First-principles data

non-crystalline In-Zn oxide of metal composition In:Zn = 1:2, Zn atom (bonded to 5 O; 3.68 Å from the defect) at an O vacancy with one H 2.9 Å away (charge -1; as H on metal; the missing O was bonded to 1 In and 3 Zn; the metals nearest to the vacant site are Zn at 1.5 Å, Zn at 1.6 Å, Zn at 1.9 Å, In at 2.7 Å and In at 2.9 Å)
functional: LAK on r2SCAN geometries
remark: such values missed their lab check; a learned potential made the glass; metals trap two of the electrons, and in HSE06 such forms are almost never as stable as charge +1
QCC C_Q for Zn-67: 17.5 MHz

amorphous phase of In-Ga-Zn-O with 1:1:2 cation stoichiometry, Zn atom (bonded to 4 O; 2.82 Å from the defect) at interstitial H (charge -1; as H on metal; nearest metals Ga at 1.7 Å, Zn at 2.2 Å, In at 2.2 Å, Zn at 2.8 Å and In at 3.1 Å)
functional: LAK on r2SCAN geometries
remark: such values missed their lab check; a learned potential made the glass; usually not the lowest form at this charge
QCC C_Q for Zn-67: 13.2 MHz

amorphous Ga-Zn oxide (Ga:Zn = 1:5), Zn atom (bonded to 4 O; 3.60 Å from the defect) at interstitial H (charge -1; as a hydroxyl; nearest metals Zn at 2.2 Å, Zn at 2.3 Å, Zn at 2.3 Å, Zn at 2.4 Å and Zn at 2.5 Å)
functional: HSE06 on r2SCAN geometries
remark: such values missed their lab check; a learned potential made the glass; it may ionize in a larger cell; metals trap two of the electrons, and in HSE06 such forms are almost never as stable as charge +1
QCC C_Q for Zn-67: -24.6 MHz

non-crystalline Ga-Zn oxide of metal composition Ga:Zn = 1:2, Zn atom (bonded to 4 O; 3.92 Å from the defect) at an O vacancy with one H 4.0 Å away (charge -1; as H on metal; the missing O was bonded to 1 Ga and 2 Zn; the metals nearest to the vacant site are Zn at 1.4 Å, Zn at 1.7 Å, Ga at 2.1 Å, Ga at 3.1 Å and Zn at 3.2 Å)
functional: HSE06 on r2SCAN geometries
remark: such values missed their lab check; a learned potential made the glass; metals trap two of the electrons, and in HSE06 such forms are almost never as stable as charge +1; the sign means little, as η is near 1
QCC C_Q for Zn-67: -20.1 MHz